(1̄11)-oriented monoclinic ZrO₂ after surface hydroxylation (4.5 × 10¹⁴ OH/cm² in bridging sites), surface O atom (bonded to Zr, and to Ti of the adsorbate; 0.8 Å above the adsorbate-free surface's top heavy atom) beside the adsorbed product of the step O-H* + TiCl4 → O-TiCl3* + HCl, adsorbed at a surface density of 0.75 × 10¹⁴ per cm²
functional: r2SCAN+rVV10
remark: the product may have lower forms
oxygen–zirconium bond length: 2.12 angstrom
length of the O-Ti bond to the adsorbed species: 1.70 angstrom